Co2PdSe4 (P-1), C2/m order by DFT-r2SCAN => DOS within ~0.4 eV of E$_{F}$ 0.490 states/eV per atom
AlBNSb (#156) by DFT-r2SCAN => DOS within ~0.4 eV of E$_{F}$ 0.225 states/eV per atom
AlBNP (#156) by DFT-PBEsol => DOS within ~0.4 eV of E$_{F}$ 0.134 states/eV per atom
lead vanadium oxide Pb$_{2}$V$_{3}$O$_{8}$ (#12) by DFT-PBEsol => DOS within ~0.4 eV of E$_{F}$ 0.567 states/eV per atom, DOS spin polarization near E$_{F}$ 87.78 %, largest atomic spin magnetic moment 0.797 Bohr magnetons
hafnium tantalum tungsten sulfide Hf$_{2}$TaWS$_{8}$ (#156) by rSCAN => DOS within ~0.4 eV of E$_{F}$ 0.300 states/eV per atom
Zr3Ti3C2N4 (Pmm2) by rVV10 => DOS within ~0.4 eV of E$_{F}$ 0.349 states/eV per atom
lead ruthenium oxide PbRuO$_{3}$ (#62) by DFT-PBEsol => DOS within ~0.4 eV of E$_{F}$ 0.669 states/eV per atom, DOS spin polarization near E$_{F}$ -14.35 %, largest atomic spin magnetic moment 0.581 Bohr magnetons
Hf4AlC3 (P63/mmc) by DFT-PBEsol => DOS within ~0.4 eV of E$_{F}$ 0.227 states/eV per atom
Co-Cu compound CoCu$_{15}$ (#187) by DFT-HSE06 => DOS within ~0.4 eV of E$_{F}$ 0.254 states/eV per atom, DOS spin polarization near E$_{F}$ -3.85 %, largest atomic spin magnetic moment 2.084 Bohr magnetons
Hf6Co4Cu5Au (Amm2) by DFT-PBEsol => DOS within ~0.4 eV of E$_{F}$ 0.731 states/eV per atom
Sn$_{3}$Ta$_{2}$S$_{6}$Se$_{4}$ (#156) by rev-vdW-DF2 => DOS within ~0.4 eV of E$_{F}$ 0.289 states/eV per atom
Hf-Zr-Mg compound HfZr$_{2}$Mg$_{3}$ (#139) by rMS-RPBEl => DOS within ~0.4 eV of E$_{F}$ 0.704 states/eV per atom
Pb$_{8}$Te$_{3}$SeH$_{8}$ (#12) by DFT-PBEsol => DOS within ~0.4 eV of E$_{F}$ 0.170 states/eV per atom
NiTa2H12 (P-1) by MS-PBEl => DOS within ~0.4 eV of E$_{F}$ 0.166 states/eV per atom
ordered NbSe$_{0.75}$S$_{1.25}$ (#8), Cm chemical order, 50% hetero-pairs by HISS => DOS within ~0.4 eV of E$_{F}$ 0.421 states/eV per atom
iridium aluminum oxide IrAlO$_{4}$ (#109) by r2SCAN+rVV10 => DOS within ~0.4 eV of E$_{F}$ 0.304 states/eV per atom
calcium cobalt nickel silicide CaCoNiSi$_{2}$ (#82) by PBEsol+SOC => DOS within ~0.4 eV of E$_{F}$ 0.617 states/eV per atom, largest atomic spin magnetic moment 0.347 Bohr magnetons, maximum on-site orbital magnetic moment (absolute value) 0.023 Bohr magnetons
Ag-In compound Ag$_{13}$In$_{3}$ (#38) by r2SCAN+SOC => DOS within ~0.4 eV of E$_{F}$ 0.285 states/eV per atom
Zr3IrCo2 (P-3m1) by DFT-r2SCAN => DOS within ~0.4 eV of E$_{F}$ 0.538 states/eV per atom, DOS spin polarization near E$_{F}$ 46.49 %, largest atomic spin magnetic moment 1.598 Bohr magnetons
Y$_{3}$As$_{2}$Bi (#164), P3m1 chemical order, 33% hetero-pairs by DFT-r2SCAN (remark: doubtful: a label or description may not fit the structure that was computed) => DOS within ~0.4 eV of E$_{F}$ 0.153 states/eV per atom, total energy with respect to the P$\bar{3}$m1 configuration with 33% unlike-atom pairs -0.534 meV/atom
molybdenum chromium ruthenium nitride Mo$_{2}$CrRuN$_{4}$ (#164), P$\bar{3}$m1 chemical order, 18% hetero-pairs by r2SCAN+rVV10 => DOS within ~0.4 eV of E$_{F}$ 0.669 states/eV per atom
niobium molybdenum rhenium selenide Nb$_{2}$MoReSe$_{8}$ (#156) by vdW-DF3-opt2 => DOS within ~0.4 eV of E$_{F}$ 0.540 states/eV per atom
FeCu12In3 (P4/mmm), +1.5% uniaxial strain along [100] by DFT-r2SCAN => DOS within ~0.4 eV of E$_{F}$ 0.389 states/eV per atom, DOS spin polarization near E$_{F}$ -28.92 %, largest atomic spin magnetic moment 3.030 Bohr magnetons, E$_{strain}$ 0.397 meV/atom, axial stress under uniaxial loading (tensile positive) 0.613 GPa
Ta8SeS3 (I4mm) by LDA (VWN) => DOS within ~0.4 eV of E$_{F}$ 0.549 states/eV per atom
yttrium rhodium silicide YRh$_{4}$Si$_{6}$ (#121) by HSE12s => DOS within ~0.4 eV of E$_{F}$ 0.240 states/eV per atom
cubic ScB$_{12}$, under 3 GPa by DFT-HSE06 => DOS within ~0.4 eV of E$_{F}$ 0.065 states/eV per atom
Ga5B3N7As (P3m1) by HISS => DOS within ~0.4 eV of E$_{F}$ 0.049 states/eV per atom
Cr-Ni-Cu compound Cr$_{2}$NiCu (#123) by DFT-PBEsol => DOS within ~0.4 eV of E$_{F}$ 1.047 states/eV per atom, largest atomic spin magnetic moment 1.378 Bohr magnetons
Bi$_{4}$BaO$_{6}$Br$_{2}$ (#139) by DFT (LDA) => DOS within ~0.4 eV of E$_{F}$ 0.174 states/eV per atom
Co6InO8 (Fm-3m) by DFT (LDA) => DOS within ~0.4 eV of E$_{F}$ 1.125 states/eV per atom, DOS spin polarization near E$_{F}$ -91.62 %, largest atomic spin magnetic moment 1.113 Bohr magnetons
InSn2Sb3 (Cmcm) by DFT-r2SCAN => DOS within ~0.4 eV of E$_{F}$ 0.481 states/eV per atom
AlAu$_{3}$SbP (#11) by DFT-PBEsol => DOS within ~0.4 eV of E$_{F}$ 0.362 states/eV per atom